First-principles data

ZnAu<sub>5</sub>Sr, thin (100)-oriented layer, thickness ~11 Å, Pt replacing the outermost Au atoms
functional: HSE06 hybrid DFT
remark: doubtful
density of states within about 0.2 eV of the Fermi level: 0.242 states/eV per atom

GaIrYLa, thin (010)-oriented layer, about 10 Å thick, orientation given in the ordered crystal's axes, with indium in place of the outermost gallium
functional: HISS+SOC
density of states within about 0.2 eV of the Fermi level: 0.561 states/eV per atom

BiHfMg (P4/nmm), (1 0 0)-oriented surface, 10.8 Å slab
functional: DFT-LDA
density of states within about 0.2 eV of the Fermi level: 0.507 states/eV per atom

In<sub>4</sub>Ag (I4/m), (0 0 1)-oriented surface, 4.9 Å slab
functional: N12
remark: doubtful
density of states within about 0.2 eV of the Fermi level: 0.676 states/eV per atom

CoIr<sub>2</sub>Mn (I-4m2)
functional: mBEEF
density of states within about 0.2 eV of the Fermi level: 1.026 states/eV per atom
mean Fermi velocity: 3.208 10⁵ m/s
spin polarisation near the Fermi level: -4.18 %
largest spin moment on one atom: 3.071 μB

Co<sub>5</sub>Fe (Cmmm), (0 1 0)-oriented surface, 10.5 Å slab
functional: HSE06 hybrid DFT
density of states within about 0.2 eV of the Fermi level: 0.344 states/eV per atom
spin polarisation near the Fermi level: -47.43 %
largest spin moment on one atom: 3.283 μB

ordered YTe<sub>0.5</sub>S<sub>0.5</sub> (P6<sub>3</sub>/mmc), (11-20)-oriented surface, 6.0 Å slab
functional: r²SCAN+SOC
density of states within about 0.2 eV of the Fermi level: 0.513 states/eV per atom

Ru<sub>2</sub>Cr (C2/m), (1 0 0)-oriented surface, 13.9 Å slab
functional: DFT (PBEsol)
density of states within about 0.2 eV of the Fermi level: 1.126 states/eV per atom

Nb<sub>2</sub>Ta<sub>8</sub>Zr (C2/m), (0 0 1)-oriented surface, 21.4 Å slab
functional: MVS
density of states within about 0.2 eV of the Fermi level: 1.178 states/eV per atom

NiPtCo<sub>4</sub> (P6/mmm), (11-20)-oriented surface, 8.0 Å slab
functional: DFT (PBEsol)
density of states within about 0.2 eV of the Fermi level: 1.111 states/eV per atom
spin polarisation near the Fermi level: -68.63 %
largest spin moment on one atom: 1.887 μB

L10 HgPt, (1 1 0)-oriented surface, 16.8 Å slab
functional: HSE06 hybrid DFT
remark: doubtful
density of states within about 0.2 eV of the Fermi level: 0.240 states/eV per atom

GaCuY<sub>2</sub> (Fm-3m), (1 1 0)-oriented surface, 4.9 Å slab
functional: r2SCAN meta-GGA
density of states within about 0.2 eV of the Fermi level: 0.821 states/eV per atom

In<sub>2</sub>Sb<sub>2</sub>Se<sub>3</sub>Te<sub>3</sub> (P1)
functional: HSE06+D3(BJ)
density of states within about 0.2 eV of the Fermi level: 0.175 states/eV per atom

Sn<sub>4</sub>AuCo (R-3m), (11-20)-oriented surface, 13.4 Å slab
functional: HSEsol
density of states within about 0.2 eV of the Fermi level: 0.334 states/eV per atom

SnAu<sub>2</sub>Ba<sub>2</sub> (Immm), (0 1 0)-oriented surface, 9.6 Å slab
functional: DFT (PBEsol)
remark: doubtful
density of states within about 0.2 eV of the Fermi level: 0.400 states/eV per atom

AuCd-type PtMo, (1 1 0)-oriented surface, 5.8 Å slab
functional: HSEsol
density of states within about 0.2 eV of the Fermi level: 0.756 states/eV per atom